DFT (r2SCAN) gives PaRh2In (I4/mmm) a cell volume per atom of 18.8 Å³ per atom.
DFT (r2SCAN) gives EuWO₄Cl (P-1) a cell volume per atom of 18.4 Å³ per atom.